Relaxed structures from a DFT study of interstitial Mg at the perfect 60° dislocation in Si (Fd-3m)

They can include metastable forms and reference structures, such as a clean host or a free molecule. Learned potentials proposed many of the starting structures, and made any amorphous part.

The defect in the dipole's cell (MgSi576, charge +2), relaxed in r2SCAN:
577
Lattice="18.2425 -18.9558 -1.0481 21.6862 18.9558 0.6063 0 0 15.3992" pbc="T T T"
Si 23.816 -0.403 -0.181
Si 25.953 0.447 -0.189
Si 17.62 -2.761 -0.059
Si 19.826 -16.202 0.008
Si 22.111 -15.404 0.021
Si 15.472 -3.597 0.007
Si 22.094 -3.564 -0.032
Si 24.3 -2.739 -0.007
Si 15.489 -15.429 0.065
Si 15.64 -13.079 0.134
Si 22.273 -13.035 0.071
Si 24.547 -12.274 0.111
Si 17.845 -12.249 0.087
Si 17.888 -9.89 0.106
Si 24.59 -9.88 0.109
Si 20.099 -9.087 0.082
Si 13.497 -6.831 0.145
Si 20.042 -6.725 0.051
Si 26.837 -6.656 0.125
Si 15.638 -5.949 0.087
Si 22.253 -5.928 0.05
Si 29.091 -3.313 0.149
Si 11.297 -3.179 0.142
Si 13.54 -9.148 0.174
Si 26.846 -9.081 0.168
Si 29.088 -5.765 0.189
Si 11.341 -9.877 0.342
Si 10.891 -0.931 0.331
Si 31.529 -2.624 0.361
Si 32.238 -0.321 0.439
Si 9.127 -6.141 0.482
Si 38.801 -0.427 0.51
Si 34.511 0.404 0.514
Si 6.912 -6.781 0.605
Si 9.142 -3.856 0.587
Si 34.957 2.737 0.728
Si 4.991 -2.748 0.755
Si 30.794 3.848 0.9
Si 33.027 6.774 0.88
Si 5.436 -0.413 0.968
Si 7.71 0.308 1.038
Si 1.151 0.411 0.971
Si 30.813 6.133 1.001
Si 8.401 2.617 1.133
Si 28.596 9.87 1.143
Si 29.045 0.915 1.15
Si 28.641 3.164 1.337
Si 10.841 3.286 1.342
Si 10.84 5.739 1.296
Si 26.435 6.821 1.337
Si 13.088 9.054 1.316
Si 26.397 9.139 1.308
Si 24.303 13.064 1.349
Si 17.676 5.911 1.433
Si 24.294 5.938 1.395
Si 13.093 6.629 1.36
Si 19.887 6.707 1.431
Si 19.838 9.07 1.4
Si 15.343 9.856 1.373
Si 22.048 9.874 1.375
Si 22.098 12.233 1.394
Si 15.395 12.252 1.374
Si 17.668 13.016 1.411
Si 24.459 15.416 1.417
Si 15.62 2.724 1.496
Si 22.305 2.748 1.543
Si 17.828 3.546 1.516
Si 24.452 3.586 1.474
Si 17.839 15.383 1.466
Si 20.124 16.187 1.473
Si 13.973 -0.458 1.675
Si 20.533 -0.414 1.727
Si 16.112 0.388 1.663
Si 22.708 0.406 1.734
Si 27.184 -0.294 1.751
Si 18.763 -15.399 1.944
Si 18.748 -3.57 1.881
Si 25.535 -3.504 1.944
Si 14.372 -2.808 1.926
Si 20.932 -2.761 1.87
Si 16.527 -16.237 1.968
Si 18.93 -13.039 2.001
Si 21.169 -12.239 1.996
Si 21.216 -9.872 2.006
Si 16.795 -9.097 2.036
Si 23.454 -9.084 2.023
Si 16.734 -6.744 2.012
Si 23.413 -6.705 1.985
Si 18.918 -5.929 1.967
Si 25.647 -5.888 2.023
Si 12.361 -3.907 2.047
Si 27.774 -2.609 2.001
Si 14.579 -12.259 2.066
Si 14.611 -9.923 2.095
Si 27.972 -9.927 2.111
Si 30.229 -6.627 2.135
Si 12.434 -6.189 2.122
Si 32.517 -5.884 2.242
Si 10.237 -9.161 2.305
Si 32.645 -3.499 2.28
Si 34.991 -2.76 2.345
Si 31.171 0.718 2.256
Si 10.229 -6.861 2.367
Si 35.51 -0.431 2.431
Si 8.124 -2.951 2.547
Si 37.779 0.382 2.452
Si 5.864 -5.963 2.552
Si 5.938 -3.637 2.649
Si 33.961 3.619 2.668
Si 10.845 -0.898 2.776
Si 31.759 2.939 2.761
Si 34.06 5.949 2.774
Si 2.193 -0.401 2.896
Si 4.481 0.404 2.936
Si 8.568 -0.67 2.959
Si 4.954 2.741 2.993
Si 29.717 6.83 2.975
Si 29.699 9.133 3.037
Si 7.3 3.462 3.059
Si 7.419 5.853 3.093
Si 27.551 6.054 3.24
Si 9.707 6.594 3.197
Si 11.96 9.896 3.22
Si 25.309 9.933 3.228
Si 12.148 2.623 3.322
Si 14.286 5.874 3.306
Si 16.519 6.689 3.345
Si 23.189 6.727 3.318
Si 16.483 9.07 3.308
Si 23.137 9.081 3.294
Si 18.722 9.856 3.325
Si 18.776 12.224 3.334
Si 25.345 12.259 3.26
Si 21.016 13.025 3.329
Si 25.555 2.801 3.415
Si 14.394 3.492 3.384
Si 21.172 3.558 3.448
Si 27.641 3.729 3.364
Si 21.006 5.916 3.363
Si 21.193 15.386 3.388
Si 23.436 16.218 3.37
Si 12.688 0.304 3.503
Si 18.99 2.747 3.463
Si 17.218 -0.424 3.631
Si 19.381 0.401 3.623
Si 23.918 -0.392 3.68
Si 26.082 0.492 3.67
Si 22.099 -3.558 3.814
Si 17.628 -2.767 3.794
Si 24.313 -2.74 3.833
Si 19.826 -16.198 3.858
Si 15.474 -15.428 3.899
Si 22.108 -15.396 3.87
Si 22.272 -13.03 3.919
Si 17.843 -12.251 3.934
Si 20.099 -9.086 3.929
Si 20.044 -6.722 3.896
Si 15.638 -5.956 3.941
Si 22.257 -5.925 3.895
Si 15.482 -3.602 3.851
Si 11.219 -2.999 3.856
Si 15.633 -13.074 3.97
Si 24.545 -12.27 3.958
Si 17.887 -9.89 3.954
Si 24.589 -9.878 3.955
Si 26.845 -9.082 4.015
Si 13.51 -6.871 4.049
Si 26.834 -6.657 3.967
Si 29.084 -5.769 4.027
Si 29.077 -3.321 3.974
Si 13.544 -9.181 4.053
Si 11.338 -9.901 4.197
Si 31.496 -2.631 4.173
Si 32.073 -0.302 4.188
Si 9.136 -6.096 4.319
Si 34.414 0.414 4.316
Si 6.922 -6.755 4.445
Si 9.134 -3.798 4.411
Si 38.814 -0.432 4.361
Si 5.016 -2.749 4.621
Si 34.932 2.738 4.556
Si 33.018 6.747 4.735
Si 1.141 0.417 4.815
Si 30.807 3.788 4.768
Si 5.538 -0.424 4.857
Si 30.805 6.088 4.862
Si 7.881 0.288 4.976
Si 8.433 2.624 4.993
Si 28.599 9.892 4.983
Si 10.847 5.744 5.15
Si 26.426 6.854 5.133
Si 26.396 9.166 5.13
Si 10.856 3.295 5.2
Si 24.296 5.944 5.239
Si 13.096 6.631 5.211
Si 13.089 9.056 5.164
Si 15.343 9.856 5.225
Si 22.049 9.875 5.227
Si 15.396 12.249 5.219
Si 22.1 12.235 5.246
Si 24.309 13.062 5.21
Si 15.609 2.723 5.343
Si 28.719 2.995 5.314
Si 24.445 3.59 5.326
Si 17.672 5.907 5.284
Si 19.885 6.704 5.284
Si 19.837 9.069 5.251
Si 17.669 13.011 5.261
Si 17.841 15.376 5.306
Si 24.474 15.416 5.28
Si 20.123 16.183 5.322
Si 22.299 2.754 5.386
Si 17.823 3.539 5.366
Si 13.841 -0.503 5.497
Si 16.007 0.376 5.498
Si 22.709 0.412 5.547
Si 20.545 -0.414 5.558
Si 18.749 -3.574 5.732
Si 20.93 -2.762 5.714
Si 27.241 -0.32 5.659
Si 16.514 -16.23 5.808
Si 18.756 -15.401 5.792
Si 21.167 -12.243 5.847
Si 23.406 -6.711 5.834
Si 18.925 -5.931 5.817
Si 12.289 -3.738 5.809
Si 25.521 -3.519 5.791
Si 14.375 -2.811 5.763
Si 27.765 -2.639 5.836
Si 18.926 -13.041 5.85
Si 14.598 -12.273 5.921
Si 21.213 -9.875 5.855
Si 16.8 -9.095 5.886
Si 23.452 -9.09 5.872
Si 16.741 -6.741 5.862
Si 12.385 -6.062 5.938
Si 25.642 -5.899 5.87
Si 14.628 -9.947 5.954
Si 27.972 -9.923 5.958
Si 30.227 -6.623 5.975
Si 10.24 -9.143 6.144
Si 32.516 -5.885 6.089
Si 32.662 -3.494 6.072
Si 10.22 -6.84 6.206
Si 35.004 -2.752 6.186
Si 35.478 -0.416 6.232
Si 31.375 0.661 6.198
Si 37.766 0.388 6.281
Si 5.882 -5.958 6.407
Si 8.185 -2.951 6.42
Si 29.095 0.882 6.356
Si 5.982 -3.629 6.512
Si 34.01 3.629 6.528
Si 31.824 2.94 6.63
Si 34.077 5.956 6.628
Si 2.174 -0.396 6.726
Si 4.442 0.416 6.745
Si 4.954 2.746 6.835
Si 29.707 6.855 6.81
Si 8.769 -0.727 6.916
Si 7.3 3.477 6.9
Si 7.418 5.863 6.937
Si 29.701 9.155 6.876
Si 9.707 6.6 7.045
Si 27.578 3.887 7.134
Si 27.506 6.174 7.061
Si 23.142 9.083 7.144
Si 11.961 9.897 7.069
Si 25.326 9.91 7.086
Si 25.363 12.247 7.114
Si 12.15 2.591 7.18
Si 14.391 3.481 7.237
Si 14.282 5.866 7.157
Si 21.013 5.914 7.213
Si 16.515 6.684 7.195
Si 23.197 6.73 7.168
Si 16.481 9.064 7.157
Si 18.719 9.853 7.175
Si 18.774 12.22 7.183
Si 21.012 13.022 7.179
Si 21.186 15.382 7.235
Si 23.422 16.223 7.212
Si 18.992 2.747 7.312
Si 25.559 2.801 7.255
Si 21.176 3.555 7.3
Si 17.215 -0.42 7.446
Si 12.751 0.278 7.425
Si 23.814 -0.399 7.519
Si 19.391 0.4 7.453
Si 25.957 0.447 7.483
Si 17.62 -2.762 7.638
Si 19.827 -16.201 7.706
Si 22.112 -15.404 7.72
Si 20.04 -6.725 7.749
Si 22.251 -5.93 7.745
Si 15.471 -3.598 7.706
Si 22.079 -3.567 7.662
Si 24.281 -2.738 7.664
Si 15.497 -15.424 7.764
Si 15.642 -13.074 7.832
Si 22.274 -13.035 7.769
Si 24.548 -12.275 7.81
Si 17.848 -12.248 7.786
Si 17.888 -9.889 7.805
Si 24.588 -9.881 7.807
Si 20.099 -9.087 7.78
Si 13.496 -6.831 7.844
Si 26.828 -6.659 7.816
Si 15.638 -5.95 7.786
Si 29.045 -3.345 7.815
Si 11.297 -3.179 7.842
Si 13.54 -9.149 7.873
Si 26.846 -9.086 7.866
Si 29.092 -5.796 7.887
Si 11.34 -9.876 8.041
Si 31.603 -2.648 8.025
Si 10.891 -0.931 8.03
Si 32.273 -0.296 8.111
Si 9.127 -6.141 8.181
Si 38.806 -0.427 8.205
Si 34.55 0.412 8.208
Si 6.912 -6.781 8.303
Si 9.142 -3.856 8.287
Si 34.963 2.749 8.422
Si 4.991 -2.748 8.454
Si 30.796 3.858 8.583
Si 33.028 6.773 8.577
Si 5.436 -0.413 8.667
Si 7.71 0.308 8.737
Si 1.154 0.411 8.67
Si 30.808 6.145 8.699
Si 29.035 0.941 8.797
Si 8.401 2.617 8.832
Si 28.596 9.869 8.84
Si 10.841 3.286 9.041
Si 10.84 5.739 8.995
Si 26.436 6.818 9.035
Si 13.089 9.053 9.011
Si 26.398 9.137 9.007
Si 24.303 13.066 9.047
Si 28.644 3.19 9.057
Si 17.676 5.91 9.132
Si 24.294 5.938 9.094
Si 13.093 6.627 9.059
Si 19.887 6.707 9.13
Si 19.838 9.07 9.099
Si 15.344 9.854 9.073
Si 22.048 9.875 9.075
Si 15.398 12.25 9.068
Si 22.098 12.234 9.093
Si 17.671 13.014 9.11
Si 24.459 15.416 9.116
Si 15.62 2.724 9.195
Si 22.304 2.749 9.242
Si 17.827 3.545 9.215
Si 24.453 3.584 9.173
Si 17.842 15.381 9.156
Si 20.127 16.187 9.172
Si 13.972 -0.458 9.374
Si 20.53 -0.414 9.426
Si 16.111 0.387 9.363
Si 22.706 0.408 9.435
Si 27.161 -0.293 9.453
Si 18.766 -15.398 9.644
Si 18.745 -3.57 9.58
Si 25.427 -3.538 9.643
Si 14.372 -2.808 9.626
Si 20.927 -2.761 9.569
Si 16.531 -16.234 9.667
Si 18.931 -13.038 9.701
Si 21.169 -12.241 9.696
Si 21.213 -9.875 9.705
Si 16.796 -9.096 9.735
Si 23.451 -9.092 9.722
Si 16.733 -6.743 9.711
Si 23.399 -6.714 9.685
Si 18.917 -5.929 9.667
Si 25.637 -5.913 9.722
Si 12.361 -3.907 9.746
Si 27.66 -2.674 9.679
Si 14.585 -12.254 9.766
Si 14.612 -9.918 9.795
Si 27.97 -9.929 9.811
Si 30.236 -6.64 9.832
Si 12.434 -6.189 9.822
Si 32.523 -5.9 9.943
Mg 30.005 -1.453 9.916
Si 31.261 0.83 9.93
Si 10.236 -9.16 10.005
Si 32.675 -3.513 9.985
Si 35.018 -2.76 10.047
Si 10.228 -6.86 10.066
Si 35.527 -0.43 10.13
Si 8.124 -2.951 10.246
Si 37.793 0.384 10.151
Si 5.864 -5.963 10.251
Si 5.938 -3.637 10.348
Si 33.986 3.634 10.371
Si 10.845 -0.898 10.475
Si 31.76 3.044 10.488
Si 34.063 5.963 10.476
Si 2.193 -0.401 10.596
Si 4.481 0.403 10.635
Si 8.567 -0.67 10.658
Si 4.955 2.74 10.693
Si 29.714 6.835 10.677
Si 29.697 9.138 10.737
Si 7.3 3.461 10.759
Si 7.418 5.853 10.792
Si 27.549 6.054 10.941
Si 9.707 6.591 10.897
Si 11.962 9.883 10.92
Si 25.308 9.935 10.925
Si 12.148 2.622 11.022
Si 14.286 5.874 11.005
Si 16.52 6.688 11.044
Si 23.188 6.726 11.018
Si 16.484 9.068 11.007
Si 23.137 9.081 10.993
Si 18.723 9.855 11.024
Si 18.778 12.222 11.033
Si 25.345 12.261 10.958
Si 21.018 13.025 11.029
Si 25.551 2.798 11.116
Si 14.394 3.491 11.084
Si 21.17 3.558 11.148
Si 27.637 3.727 11.086
Si 21.005 5.916 11.062
Si 21.195 15.385 11.087
Si 23.437 16.218 11.07
Si 12.688 0.304 11.202
Si 18.988 2.747 11.161
Si 17.217 -0.424 11.33
Si 19.38 0.401 11.323
Si 23.913 -0.388 11.382
Si 26.083 0.488 11.394
Si 22.082 -3.561 11.519
Si 17.628 -2.767 11.496
Si 19.827 -16.198 11.559
Si 15.482 -15.424 11.6
Si 22.108 -15.396 11.57
Si 22.272 -13.031 11.619
Si 17.846 -12.249 11.634
Si 20.099 -9.087 11.629
Si 20.041 -6.723 11.597
Si 15.638 -5.956 11.642
Si 22.254 -5.927 11.599
Si 15.482 -3.602 11.551
Si 11.219 -2.999 11.556
Si 24.291 -2.736 11.561
Si 15.635 -13.07 11.672
Si 24.545 -12.272 11.658
Si 17.887 -9.889 11.654
Si 24.586 -9.88 11.657
Si 26.844 -9.089 11.717
Si 13.51 -6.869 11.749
Si 26.821 -6.664 11.675
Si 29.087 -5.815 11.729
Si 29.025 -3.372 11.725
Si 13.545 -9.179 11.754
Si 11.338 -9.897 11.898
Si 31.567 -2.648 11.917
Si 32.101 -0.275 11.91
Si 9.136 -6.096 12.019
Si 34.451 0.423 12.018
Si 6.922 -6.754 12.145
Si 9.134 -3.797 12.111
Si 38.816 -0.433 12.065
Si 5.016 -2.749 12.321
Si 34.939 2.748 12.266
Si 33.019 6.751 12.44
Si 1.142 0.417 12.516
Si 30.787 3.811 12.507
Si 5.537 -0.425 12.558
Si 30.801 6.108 12.569
Si 7.881 0.287 12.675
Si 8.433 2.623 12.693
Si 28.599 9.894 12.685
Si 26.422 6.858 12.832
Si 26.394 9.169 12.826
Si 10.856 3.294 12.9
Si 10.847 5.744 12.85
Si 24.295 5.943 12.938
Si 13.097 6.629 12.911
Si 13.09 9.053 12.867
Si 15.345 9.852 12.925
Si 22.049 9.875 12.926
Si 15.401 12.245 12.925
Si 22.1 12.235 12.946
Si 24.309 13.061 12.909
Si 15.609 2.723 13.042
Si 28.707 2.987 13.034
Si 24.442 3.587 13.031
Si 17.673 5.906 12.984
Si 19.885 6.704 12.984
Si 19.838 9.069 12.951
Si 17.673 13.009 12.962
Si 17.848 15.373 13.015
Si 24.475 15.416 12.98
Si 20.128 16.183 13.022
Si 22.296 2.754 13.085
Si 17.824 3.539 13.066
Si 13.841 -0.503 13.197
Si 16.007 0.376 13.198
Si 20.544 -0.415 13.257
Si 22.706 0.412 13.254
Si 18.749 -3.574 13.435
Si 20.929 -2.761 13.424
Si 27.241 -0.313 13.382
Si 16.514 -16.23 13.512
Si 18.757 -15.401 13.493
Si 21.166 -12.243 13.547
Si 23.406 -6.711 13.537
Si 18.925 -5.931 13.519
Si 12.289 -3.737 13.509
Si 25.518 -3.519 13.505
Si 14.375 -2.811 13.464
Si 18.926 -13.041 13.551
Si 14.598 -12.272 13.623
Si 21.213 -9.875 13.556
Si 16.801 -9.095 13.587
Si 23.451 -9.09 13.574
Si 16.742 -6.741 13.562
Si 12.386 -6.062 13.638
Si 25.641 -5.899 13.581
Si 27.758 -2.632 13.588
Si 14.629 -9.947 13.655
Si 27.971 -9.924 13.663
Si 30.229 -6.626 13.696
Si 10.24 -9.141 13.846
Si 32.518 -5.884 13.788
Si 10.22 -6.839 13.906
Si 32.664 -3.494 13.869
Si 35.006 -2.753 13.889
Si 31.367 0.664 13.923
Si 35.474 -0.417 13.952
Si 37.763 0.389 13.983
Si 5.882 -5.958 14.107
Si 8.185 -2.951 14.12
Si 29.09 0.885 14.104
Si 5.982 -3.629 14.212
Si 34.008 3.63 14.237
Si 31.823 2.943 14.344
Si 34.077 5.957 14.332
Si 2.174 -0.397 14.427
Si 4.442 0.415 14.446
Si 4.954 2.746 14.535
Si 29.705 6.86 14.521
Si 8.77 -0.727 14.616
Si 7.3 3.477 14.6
Si 7.418 5.863 14.638
Si 29.7 9.158 14.579
Si 9.707 6.599 14.746
Si 27.565 3.898 14.841
Si 27.501 6.18 14.759
Si 23.143 9.083 14.844
Si 11.961 9.894 14.771
Si 25.326 9.91 14.785
Si 25.363 12.247 14.814
Si 12.151 2.591 14.881
Si 14.391 3.481 14.938
Si 14.282 5.866 14.858
Si 21.013 5.914 14.913
Si 16.516 6.683 14.895
Si 23.197 6.729 14.868
Si 16.482 9.063 14.859
Si 18.719 9.852 14.875
Si 18.775 12.219 14.886
Si 21.013 13.022 14.879
Si 21.187 15.382 14.937
Si 23.423 16.222 14.913
Si 18.992 2.747 15.012
Si 25.555 2.797 14.956
Si 21.176 3.555 15.001
Si 17.216 -0.42 15.145
Si 12.752 0.278 15.125
Si 19.392 0.4 15.154
